{"formula": "hydroxylated (0001) surface of α-Al2O3 with a bridging OH density of 15.3 nm⁻²", "case": "Zn atom (bonded to 2 Cl, and to 2 O of the surface) of intact adsorbed ZnCl2, surface coverage 0.73 nm⁻²", "xc": "r²SCAN+rVV10", "d_Zn-Cl [angstrom]": 2.19, "minimum Zn–O bond distance to the substrate [angstrom]": 2.06, "length of the longest bond from zinc to surface oxygen [angstrom]": 2.10, "height along the surface normal, measured from the adsorbate-free slab's topmost heavy atom [angstrom]": 1.7}